Task: estimate the r2SCAN+D3(BJ) result for monoclinic InAl3P2SbAs (space group #8) (+2% biaxial strain in the (100) plane).
Answer: mean electron effective mass 0.16 m_e

Task: estimate the DFT-HSE06 result for beta-tridymite SiO2 (space group P63/mmc) (+1.5% shear strain between [11-20] and [0001]).
Answer: mean electron effective mass 0.60 m_e
Experimentally, SiO2 (amorphous) has an electron mass of 0.5 m_e (film, tunnelling effective mass, thermally grown thin oxide, Fowler-Nordheim tunnelling).

Task: estimate the TPSS result for tetragonal Cu2AuInTiSe4 (space group #111) (remark: doubtful).
Answer: mean electron effective mass 0.81 m_e

Q: What does GLLB-SC give for monoclinic Si4H8N2S2 (space group #15) (-3% biaxial strain in the (100) plane)?
A: The mean electron effective mass is 1.90 m_e.

Q: What does HLE17 give for Rb3TcO4 (space group I-42m) (-1% uniaxial strain along [100])?
A: The mean electron effective mass is 2.76 m_e.

Q: What does DFT (LDA) give for Mo4Te7Se (space group Cm) (-3.6% biaxial strain in the (100) plane) (remark: doubtful)?
A: The mean electron effective mass is 0.43 m_e.

Task: estimate the GLLB-SC result for orthorhombic iron disilicide (space group #64) (+3% biaxial strain in the (100) plane).
Answer: mean electron effective mass 4.06 m_e

Task: estimate the AK13 result for orthorhombic Cd2BiPSe6 (space group #36).
Answer: mean electron effective mass 0.87 m_e

Q: What does rMS-RPBEl give for rhombohedral MoH3F3 (space group #160) (at 8 GPa)?
A: The mean electron effective mass is 2.96 m_e.

Q: What does r2SCAN+D3(BJ) give for CdI2-type nickel dioxide (+2.25% shear strain between [11-20] and [1-100]) (remark: doubtful)?
A: The mean electron effective mass is 0.79 m_e.

Task: estimate the DFT-HSE06 result for monoclinic Sn4AtI7 (space group #8).
Answer: mean electron effective mass 0.31 m_e

Task: estimate the optPBE-vdW result for orthorhombic Li2ScInS4 (space group #17).
Answer: mean electron effective mass 0.55 m_e

Q: What does DFT-PBEsol give for monoclinic Na2SnSeTe (space group #11)?
A: The mean electron effective mass is 0.28 m_e.

Task: estimate the DFT (LDA) result for trigonal Sb4TeSe3Cl4 (space group #156) (-2.4% biaxial strain in the (0001) plane).
Answer: mean electron effective mass 0.19 m_e

Task: estimate the r2SCAN-L result for trigonal ordered CaI1.5Br0.5 (space group #164) (remark: doubtful).
Answer: mean electron effective mass 0.46 m_e

Q: What does TPSS give for monoclinic K2Sn2O5 (space group #12)?
A: The mean electron effective mass is 0.35 m_e.

Task: estimate the TASK result for rock salt zinc(II) oxide (space group #225).
Answer: mean electron effective mass 0.24 m_e
As measured, ZnO (wurtzite, P63mc) has an electron mass of 0.27 m_e.

Q: What does DFT-HSE06 give for rhombohedral LiLa2FeO6 (space group #148) (-1% biaxial strain in the (11-20) plane) (remark: not the ground state; doubtful)?
A: The mean electron effective mass is 1.55 m_e.

Q: What does DFT-r2SCAN give for tetragonal RbLiCdSe2 (space group #119)?
A: The mean electron effective mass is 0.21 m_e.

Task: estimate the DFT-r2SCAN result for beta-digallium triselenide (+2% uniaxial strain along [001], other dimensions held).
Answer: mean electron effective mass 0.18 m_e

Q: What does LAK give for orthorhombic Rb2SiAsP (space group #46)?
A: The mean electron effective mass is 0.64 m_e.

Q: What does DFT-r2SCAN give for trigonal GaAl2As3 (space group #156) (+3.6% biaxial strain in the (0001) plane)?
A: The mean electron effective mass is 0.12 m_e.

Q: What does r2SCAN+D4 give for orthorhombic C4H10N2O2 (space group #62)?
A: The mean electron effective mass is 2.21 m_e.

Task: estimate the r2SCAN+rVV10 result for PbCdSe2 (space group Pmmn).
Answer: mean electron effective mass 0.28 m_e